First-principles data

Q: What does SCAN give for HfZr5O6 in P-62m (remark: doubtful: it includes the strain energy of another functional's geometry)?
A: The E_mix (ref. ZrO and HfO, both P-62m) is -5.637 meV/atom.